alpha-aluminium oxide, Mn-on-Al substitution (Mn$_{Al}$), charge-state-specific ground-state geometry
functional: HSE06 hybrid DFT
remark: the supercell may bias an open shell's anisotropy; not checked against measurements
CTL (+1/0) referenced to the valence band edge, cell volume changed hydrostatically by -1.5%: 2.765 eV
CTL (+1/0) referenced to the valence band edge, cell volume changed hydrostatically by +1.5%: 2.636 eV
defect level E(+1/0) − E$_{v}$, (001) biaxial strain of -2%: 2.796 eV
defect level E(+1/0) − E$_{v}$, (001) biaxial strain of +2%: 2.388 eV
(+1/0) charge transition level above the VBM at -1% strain under uniaxial stress along [100], most favorable defect orientation: 2.679 eV
(+1/0) charge transition level above the VBM at +1% strain under uniaxial stress along [100], most favorable defect orientation: 2.606 eV

clean platinum (111) surface, (dimethylamino)trimethylsilane adsorbed, 1.07 nm² of surface per supercell
functional: rev-vdW-DF2//r2SCAN+rVV10
remark: this method missed its lab check on desorption; its electronic state is in doubt
energy of molecular adsorption, with negative values meaning bound: -1.20 eV

interstitial N at the asymmetric 70° grain boundary (10 -6 -4 1)/(8 -6 -2 -9) in hcp Ru, site ranked 3 of 130 from the most stable by a learned potential, 0.99 solute atoms per nm²
functional: r2SCAN meta-GGA
remark: not checked against measurements
segregation energy relative to the most stable bulk Ru site (negative = bound): -2.00 eV

low quartz (silicon dioxide), C–B defect pair (C$_{O}$–B$_{Si}$), charge 0, spin 1/2, about C1 symmetry, nucleus: B with 2 O at 1.35 to 1.36 Å and 1 C at 1.55 Å, part of the defect, 1.55 Å from the atom with the most spin
functional: HSE06 hybrid DFT
remark: in a test radical the isotropic part was over 25% off the all-electron value
¹¹B Fermi contact term A$_{iso}$: -33.9 MHz
b(¹¹B) (A∥ = a + 2b): 1.87 MHz

NbCl$_{4}$ + HCl abstraction channel of the gas-phase H + NbCl$_{5}$ reaction
functional: CCSD(T)//ωB97X-D3(BJ)
remark: the same calculation in ωB97M-V missed its lab check on activation energies; its basis overbinds saddles with such heavy atoms, so the barrier is probably too low
H(TS) − H(separated reactants) at 298 K on the doublet (S = 1/2) surface: 14.1 kJ/mol

gas-phase ion-pair formation e⁻ + Sn(OH)(OiPr) → Sn(OH)⁻ + OiPr⁺ (rearranged) + e⁻
functional: r2SCAN-D4//ωB97X-D3(BJ)
remark: not checked against measurements
thermodynamic threshold (T = 0 K): 8.19 eV

Lu-doped rutile TiO$_{2}$ with 1 Lu replacing Ti and 1 interstitial H per 8 formula units, most stable configuration found, fully relaxed cell, P1 symmetry, parent rutile axes a ≤ b, monodomain response at 0 K and fixed strain
functional: DFT (PBEsol)
remark: the same calculation in r2SCAN+rVV10 missed its lab check; undoped rutile TiO2 comes out much too soft
large-signal permittivity along c over ±1 MV/cm: 88.1
electric polarisation induced by a 1 MV/cm field in the less polarisable sense of the c axis: 7.43 μC cm⁻²
W$_{st}$ at 1 MV/cm (along c, stiffer sense): 3.65 J/cm³
induced polarization at 1 MV/cm in the softer direction along the c axis: 7.99 μC cm⁻²
stored energy density at 1 MV/cm along c (softer field polarity): 4.01 J/cm³

non-crystalline InGaZnO$_{4}$ formed by cooling at 270 kelvin per picosecond, Ga atom (bonded to 4 O; 2.81 Å from the defect) at interstitial H (charge -1; as a hydroxyl; nearest metals In at 2.6 Å, In at 2.7 Å, Ga at 2.8 Å, In at 2.8 Å and In at 3.0 Å)
functional: LAK on r2SCAN geometries
remark: such values missed their lab check; a learned potential made the glass; metals trap two of the electrons, and in HSE06 such forms are almost never as stable as charge +1; includes a lasting rearrangement of the glass
nuclear quadrupole coupling constant C_Q of ⁷¹Ga: 17.6 MHz

rock-salt zirconium monocarbide (space group No. 225)
functional: RPBE//rev-vdW-DF2
remark: not checked against measurements
formation energy per atom: -0.8 eV per atom
lab value: formation enthalpy -196.65 kJ/mol (298 K)

Cl at the asymmetric 52.2° grain boundary (3 -4 0)/(2 -11 10) (Σ75) in bcc W, lowest arrangement found, 2.66 solute atoms per nm²
functional: PBEsol + Landauer transport
remark: the same calculation in r2SCAN missed its lab check on pure metals' clean boundaries; the solute changed the boundary's structure; may not be converged
solute contribution to the specific grain boundary resistance: 0.074 fΩ m²
area-normalized resistance: 1.55 fΩ m²
mean probability of electron backscattering into the (3 $\bar{4}$ 0) grain for incidence from that grain: 57.8 %
mean probability of electron backscattering into the (2 $\bar{1}$1 10) grain for incidence from that grain: 58.4 %
G/A (Landauer): 0.3744 ×10¹⁵ S/m²

a-In–Ga–Zn–O with cation ratio In:Ga:Zn = 1:4:1, Ga atom (with a share of the trapped electrons; neighbours O at 1.90, 1.91 and 1.98 Å; nearest metal Ga at 2.67 Å; 1.31 Å from the defect) at an O vacancy (charge 0; the missing O was bonded to 1 In and 2 Ga; nearest metals Ga at 1.3 Å, Ga at 1.7 Å, In at 2.5 Å, Ga at 3.1 Å and Ga at 3.4 Å)
functional: r2SCAN meta-GGA
remark: a learned potential made the glass
number of s electrons gained within the atom's sphere on introducing the defect: 0.12

elementary step CH$_{3}$N(CH$_{3}$)CH$_{2}$C(CH$_{3}$)(O)O* + * → CH$_{3}$N(CH$_{2}$)CH$_{2}$C(CH$_{3}$)(O)O* + H* on Cu(111)
functional: r2SCAN+rVV10//rev-vdW-DF2
remark: not checked against measurements
surface reaction energy ΔE, each adsorbate in its own cell: 0.61 eV

GaAs(110), with one OH on each top Ga and one H on each top As, etch step *Ga + *AsH2 + HCl(g) → *Ga-Cl + AsH3(g) (HCl turning AsH2 into AsH3; once the site has reacted with 1 HCl), periodic surface cell, 1.35 nm² in area
functional: ωB97M-V//r2SCAN+rVV10
remark: not checked against measurements; other bonds change too; the surface is metastable, as it has a lower form
E$_{ads}$ before reaction (negative = bound): -0.44 eV
energy of reaction at the most favorable site found, from isolated reactants to desorbed products: -0.40 eV

polar orthorhombic (Pca21) HfO$_{2}$ with Ca on 6.25% of the cation sites and compensating vacancies on 3.12% of the O sites, single-domain (001) epitaxial film at 0% in-plane biaxial strain, single Hf$_{30}$Ca$_{2}$O$_{62}$ SQS, 1 ∥ long axis, 3 ∥ polarization defined relative to the fluorite phase
functional: r2SCAN+rVV10
remark: not checked against measurements
elastic stiffness constant C$_{44}$: 90 GPa
elastic stiffness constant C$_{55}$: 82 GPa
elastic stiffness constant C$_{66}$: 116 GPa

F substituting for O at a (11$\bar{2}$0)-oriented 180° domain wall in R3c LiNbO$_{3}$, Y-type wall, q = +1, defect at (0.875, 0.25, 0.625) in the rhombohedral cell of the paraelectric parent, 82 Å² of wall per defect
functional: HSE06 on r2SCAN+rVV10 geometries
remark: not checked against measurements; uncorrected for its images' field, which can attract the wall
E$_{bind}$ (defect–wall, positive when attractive): 0.058 eV
unsigned energy difference of the defect between the two domains: 0.000 eV

ligand-exchange pathway from MoOCl$_{3}$ + Al(CH$_{3}$)$_{3}$ to MoO(CH$_{3}$)Cl$_{2}$ + Al(CH$_{3}$)$_{2}$Cl in the gas phase
functional: collision theory for hard spheres 5 Å across
remark: not checked against measurements; no saddle was found, and the real rate may be far lower
decadic logarithm of an upper limit on the reaction rate constant in cm³ per molecule per second at 100 °C in the high-pressure limit: -9.5
decadic logarithm of an upper limit on the reaction rate constant in cm³ per molecule per second at 200 °C in the high-pressure limit: -9.5
decadic logarithm of an upper limit on the reaction rate constant in cm³ per molecule per second at 300 °C in the high-pressure limit: -9.4
decadic logarithm of an upper limit on the reaction rate constant in cm³ per molecule per second at 400 °C in the high-pressure limit: -9.4

isolated Rh atom on a suspended pristine 1H-MoTe$_{2}$ monolayer
functional: HSE06+rVV10 on r2SCAN+rVV10 geometries
remark: the same calculation in r2SCAN+rVV10 missed its lab check
binding strength at the deepest site, measured from the isolated atom (positive if bound): 4.14 eV
penetration transition-state energy vs. free atom: -1.82 eV

YIrGe$_{2}$ (space group No. 71), r²SCAN geometry, a < b < c setting
functional: r2SCAN + Boltzmann transport with a constant mean free path
remark: this method missed its lab check; so anisotropic that a polycrystal's value can lie far from the mean
Hall carrier density at 295 K from the absolute value of the average Hall coefficient: 1.30 ×10²² cm⁻³
Hall mobility μ$_{H}$ at 295 K per nanometer of mean free path: 1.85 cm2/V·s

silicon-I, Te-vacancy complex (V$_{Si}$–Te$_{Si}$), charge +1, spin 1/2, about Cs symmetry, nucleus: Si with 4 Si at 2.35 to 2.36 Å, 5.91 Å from the atom with the most spin, mean of 2 alike
functional: HSE06 hybrid DFT
remark: the isotropic part lacks core polarization
isotropic hyperfine interaction with the ²⁹Si nucleus: -10.9 MHz
silicon-29 dipolar hyperfine coupling constant (A∥ − A$_{iso}$)/2: -1.98 MHz

pre-reactive complex for the oxidative addition reaction Co(CH$_{2}$CHCH$_{2}$)(CO)$_{2}$ + SiH$_{2}$Cl$_{2}$ → Co(CH$_{2}$CHCH$_{2}$)(SiH$_{2}$Cl)Cl(CO)$_{2}$ in the gas phase, multiplicity = 1
functional: ωB97M-V//ωB97X-D3(BJ)
remark: not checked against measurements
enthalpy relative to the separated reactants at 298 K: -51.4 kJ/mol

CaAl2Ge2 (space group P-3m1), r2SCAN structure
functional: r2SCAN meta-GGA
remark: its Fermi surface is small, so slight doping could change this greatly
resistivity–mean free path product for transport along a, constant-λ approximation: 176 ×10⁻¹⁶ Ω m²
(ρ₀λ)_c, constant mean free path: 472 ×10⁻¹⁶ Ω m²
ρλ (constant λ, from direction-averaged σ): 223 ×10⁻¹⁶ Ω m²

CH$_{2}$OH on Co/Si-terminated CoSi(100)
functional: r2SCAN+rVV10//rev-vdW-DF2
remark: the same calculation in rev-vdW-DF2 missed its lab check; the slab's lower magnetic state isn't used
reaction energy to form it from the gases CH$_{4}$, H$_{2}$O and H$_{2}$: 0.90 eV

gaseous BCl2(OiPr)⁺, doublet, cation of: dichloro(isopropoxy)borane
functional: ωB97X-D3(BJ)
maximum Hirshfeld atomic spin population for Cl: 0.03
OiPr spin population (Hirshfeld): 0.95

trinickel silicide (space group No. 221), O in an interstitial position (O$_{i}$), energetically preferred site, O with 1 Si and 3 Ni neighbors, H$_{2}$O as the O source, H$_{2}$ released
functional: r2SCAN+rVV10 on rescaled r2SCAN geometries
remark: not checked against measurements
heat of solution without zero-point correction: 3.43 eV
E$_{sol}$ incl. r2SCAN ZPE: 3.24 eV

amorphous In-Ga-Zn oxide (In:Ga:Zn = 4:1:1), Zn atom (neighbours O at 1.92, 2.07, 2.10 and 2.22 Å; H at 1.76 Å; nearest metal In at 2.78 Å; 1.64 Å from the defect) at an O vacancy holding one H (charge -1; as H on metal; the missing O was bonded to 3 In and 1 Zn; nearest metals Zn at 1.6 Å, In at 2.1 Å, In at 2.2 Å, In at 3.6 Å and In at 3.7 Å)
functional: r2SCAN ΔSCF
remark: not checked against measurements; a learned potential made the glass; it may ionize in a larger cell; metals trap two of the electrons, and in HSE06 such forms are almost never as stable as charge +1; includes a lasting rearrangement of the glass; without the cell's charged background, about 0.2 eV higher per unit of positive charge
core-electron binding energy shift ΔCEBE of Zn 2p from the Zn mean in the defect-free film: 0.53 eV

the aqueous cleavage of the Si-O bond of SiH(OH)2-OSiH3 (a cluster model of hydrogen silsesquioxane) by HF, 3 further explicit waters, etchant at 1 mol/L, associative path
functional: LC-ωPBE-D3(BJ)/SMD//B3LYP-D4
remark: this method missed its lab check
Gibbs free energy of activation ΔG‡ at 25 °C for the greatest climb from the reactants or any previously reached minimum: 58.0 kJ/mol
base-10 logarithm of the per-bond Eyring rate in s⁻¹ at 25 °C and an etchant concentration of 1 mol L⁻¹: 2.6

the gas-phase reaction HfCl3(OSiMe3) → HfCl3 + OSiMe3
functional: a collision-limit estimate on r2SCAN-D4//PBE0-D3(BJ)
remark: not checked against measurements
log10(k∞,max/s⁻¹) at 200 °C: -43.6
log10(k∞,max/s⁻¹) at 300 °C: -32.6
log10(k∞,max/s⁻¹) at 400 °C: -24.9

the aqueous cleavage of the Si-N bond of Si(NH2)3-NH2 (a cluster model of silicon nitride) by water (helped by H3PO4), 3 further explicit waters, etchant at 1 mol/L, associative path
functional: ωB97M-V/SMD//B3LYP-D4
remark: this method missed its lab check; in ωB97M-V/SMD it lies below a neighboring minimum, so is no barrier from that side
Gibbs free energy of TS3 (2 H transfers) relative to the separated reactants at 25 °C: -17.6 kJ/mol

a-In–Ga–Zn–O with cation ratio In:Ga:Zn = 2:1:2, In atom (bonded to 5 O; 3.82 Å from the defect) (the higher in coupling of 2 such) at interstitial H (charge -1; as H on metal; nearest metals Zn at 1.7 Å, Zn at 1.7 Å, In at 2.7 Å, In at 3.2 Å and Zn at 3.4 Å)
functional: LAK on r2SCAN geometries
remark: such values missed their lab check, which had only other elements; a learned potential made the glass; usually not the lowest form at this charge
quadrupole coupling constant C_Q of ¹¹⁵In: 152 MHz

substitutional Co on Ni sites at the Σ3 (112)[1$\bar{1}$0] STGB in CsCl-structured NiAl, solute coverage 1.24 atoms/nm²
functional: DFT-LDA
remark: the solute's site lies off the boundary plane; the functionals differ on the solute's moment
Co solute magnetic moment: 0.00 Bohr magnetons

hydroxylated monoclinic HfO$_{2}$ ($\bar{1}$11) facet with 2.3 terminal OH and 2.3 μ-OH groups per nm², surface Hf atom (bonded to 6 O, and to I of the adsorbate; 1.8 Å below the adsorbate-free surface's top heavy atom) beside the adsorbed product of the step O-H* + O-HfI3* → (O)2HfI2* + HI (earlier: HfI4 binds at O-H and loses I as HI), coverage = 0.76/nm2
functional: r2SCAN ΔSCF on r2SCAN+rVV10 geometries
remark: its lab check passed, but had no case like this; the product may have lower forms; less sure for a transition metal in a compound
E$_{B}$(Hf 4f7/2) − E$_{B}$(substrate Hf 4f7/2): 0.05 eV
initial-state contribution to the Hf 4f7/2 core-level shift relative to the substrate peak: 0.10 eV
final-state contribution to the Hf 4f7/2 core-level shift relative to the substrate peak: -0.05 eV

Si$_{36}$F$_{8}$O$_{68}$ model of FSG (SiOF) containing 7 atom % F, reaction Si-O + H2 → Si-H + H-O of one molecule with one Si-O bond, mean from a sample of 3 typical bonds
functional: PBE0-D3(BJ) on r2SCAN+rVV10 geometries
remark: barely checked against measurements; the glass is a bond-switching model; probably about 0.2 eV too low, to judge by coupled cluster on molecules; at some sites a higher saddle may lie on the way
TS energy (relative to the isolated molecule and bare glass): 2.60 eV
barrier to reaction from the molecule's energetically most favourable state beside the bond: 2.75 eV